DFT results

rhombohedral Pb$_{4}$PoS$_{4}$Sn (R3m) / r2SCAN+rVV10 shifted to the HSE06 gap / zero-frequency electronic refractive index: 4.42 / electronic dielectric constant: 19.6 / real part of the complex refractive index at 589 nm: 5.38 / static electronic birefringence: 0.051 / 589 nm birefringence: 0.259 / threshold energy for direct absorption of 1 per micrometer: 0.67 eV
monoclinic F$_{4}$OZn$_{3}$ (Cc) / r²SCAN / closest Zn–O contact distance: 1.85 Å / closest Zn–F contact distance: 2.01 Å
Ca2Pt4Ge3P (P-4m2) / r²SCAN / real part of the relative permittivity at 633 nm: -7.7 / absorptive part ε$_{2}$ of the complex permittivity for 633 nm light: 13
Sr3Ag2O5 (Immm) / r²SCAN / elastic tensor component C$_{11}$: 139 GPa / elastic tensor component C$_{12}$: 29.3 GPa / elastic tensor component C$_{13}$: 38.3 GPa / elastic tensor component C$_{22}$: 244 GPa / elastic tensor component C$_{23}$: 104 GPa / elastic tensor component C$_{33}$: 238 GPa
Ba8As5I (I-4) / r2SCAN+rVV10 / atomic volume: 35.9 Å3/atom
orthorhombic Al$_{4}$CoLa (Cmcm) / r²SCAN / zz component of the La electric-field-gradient tensor in its principal axis system: 9.37 ×10²¹ V/m² / asymmetry parameter of the electric field gradient at La: 0.69 / unsigned quadrupole coupling constant (QCC) of La: 46.7 MHz / highest-frequency La NQR line: 9.50 MHz / zz component of the Co electric-field-gradient tensor in its principal axis system: 1.34 ×10²¹ V/m² / asymmetry parameter of the electric field gradient at Co: 0.20
hexagonal AgLaSb (P6$_{3}$/mmc) / r2SCAN+rVV10 / CIE L*: 75 / redness (a*): 0.00 / CIELAB yellow-blue coordinate b*: 5 / CIELAB chroma: 5
monoclinic C$_{6}$H$_{5}$NS$_{4}$ (P2$_{1}$/c) / r2SCAN+rVV10 / hole effective mass along a direction 15° from [10$\bar{1}$]: 2.9 m_e / hole mass along the b-axis: 3.1 m_e / hole effective mass m$_{h}$* at 33° from the (100) normal: 14 m_e
Y8C3S (R-3m) / r2SCAN+rVV10 / Y 4d partial density of states at the Fermi level per eV per Y atom: 0.67 / C 2p partial density of states at the Fermi level per eV per C atom: 0.13 / S 3p partial density of states at the Fermi level per eV per S atom: 0.022
monoclinic NpO$_{4}$Rb$_{3}$ (P2/c) / r2SCAN shifted to the HSE06 gap / threshold energy for direct absorption of 1 per micrometer: 3.05 eV / calculated onset energy in excess of the band gap E$_{g}$: 0.02 eV / threshold energy for direct absorption of 10 per micrometer: 3.54 eV / 589 nm absorption coefficient due to k-conserving transitions: 0.00 per μm / ideal PCE at 0.5 μm absorber thickness (direct transitions only): 3.5 %
orthorhombic BaMg$_{2}$Zn$_{6}$ (Immm) / r²SCAN / DOS at the Fermi level: 0.42 per eV per atom
LaRhAg2 (I4/mmm) / r²SCAN / atomic volume: 19.9 Å3/atom